Computed values

ZnVTi<sub>2</sub> (P4/mmm, tetragonal) was studied in r²SCAN, where its electronic density of states near the Fermi level (within about 0.2 eV) equals 1.346 states/eV per atom, its mean Fermi velocity ⟨v<sub>F</sub>⟩ equals 2.487 10⁵ m/s, its unscreened plasma energy averaged over polarisation directions equals 4.184 eV, its basal-plane Drude plasma energy ħω_p equals 4.636 eV, its ω<sub>p</sub> ∥ c equals 3.086 eV and its ⟨ρλ⟩ (orientational average) equals 8.678 10⁻¹⁶ Ω m².